DFT results

[r2SCAN meta-GGA] Mo7V2 in No. 164, point defect Mo_V⁰, 36-atom host supercell: density of states within about 0.4 eV of the Fermi energy = 0.532 states/eV per atom
[SCAN] NiFeHfSi2 in No. 119: density of states within about 0.4 eV of the Fermi energy = 0.489 states/eV per atom
[HSE06 hybrid DFT] Ti2CaO4 in No. 63, point defect Li_Ti, 1 out of 12: density of states within about 0.4 eV of the Fermi energy = 0.094 states/eV per atom
[DFT-LDA] cubic ReO3: density of states within about 0.4 eV of the Fermi energy = 0.234 states/eV per atom